Computed values

[r²SCAN] amorphous InGaZnO4, O atom (bonded to 2 In and 2 Ga; 3.97 Å from the defect) at an O vacancy (charge +2; the missing O was bonded to 2 In and 1 Zn; nearest metals Zn at 2.1 Å, In at 2.2 Å, In at 2.4 Å, Ga at 3.1 Å and Ga at 3.4 Å) (remark: such values missed their lab check; a learned potential made the glass): ¹⁷O quadrupole coupling constant (C_Q) = -3.34 MHz, quadrupolar asymmetry parameter ηQ = 0.45